{"formula": "Y6In5Ga", "sg": "C2/m", "case": "neutral Vac_Y (next to 2 Ga, 6 In and 6 Y), 36-atom simulation cell, with respect to the elemental phases", "xc": "r2SCAN", "defect formation energy [eV]": 1.52}
{"formula": "Tl2PdCuF6", "sg": "I4/mmm", "case": "neutral F vacancy, 30-atom cell, from the pure elements", "xc": "PET-MAD-S 1.6 (machine-learned potential)", "defect formation energy [eV]": 3.04}
{"formula": "SrPt3P", "sg": "C2/m", "case": "neutral Ar_i, 30-atom simulation cell, with respect to the elemental phases", "xc": "PET-OMat-S (machine-learned potential)", "defect formation energy [eV]": 4.47}
{"formula": "HfTa3Si2", "sg": "Fmm2", "case": "neutral C_i, 36-atom simulation cell, with respect to the elemental phases", "xc": "PET-MAD-S 1.6 (machine-learned potential)", "defect formation energy [eV]": 0.73}